Calculated properties

| formula | symmetry | theory | result |
|---|---|---|---|
| kagome Sn6V6Lu | - | r2SCAN | ⟨q_Bader⟩(Lu) 1.51 e; ⟨q_Bader⟩(V) 0.52 e; ⟨q_Bader⟩(Sn) -0.77 e |
| Co3ZrAs2 | C2/m, monoclinic | r2SCAN | ⟨q_Bader⟩(Zr) 1.69 e; ⟨q_Bader⟩(Co) -0.09 e; ⟨q_Bader⟩(As) -0.72 e |
| C8H16BrCoN4O5 | P21/m, monoclinic | r2SCAN+rVV10 | ⟨q_Bader⟩(N) -0.62 e; ⟨q_Bader⟩(H) 0.21 e; ⟨q_Bader⟩(Co) 1.28 e; ⟨q_Bader⟩(C) 0.30 e; ⟨q_Bader⟩(O) -0.82 e; ⟨q_Bader⟩(Br) -0.49 e |
| C16H15N3O4 | P-1, triclinic | r2SCAN+rVV10 | ⟨q_Bader⟩(C) 0.24 e; ⟨q_Bader⟩(H) 0.13 e; ⟨q_Bader⟩(O) -0.88 e; ⟨q_Bader⟩(N) -0.78 e |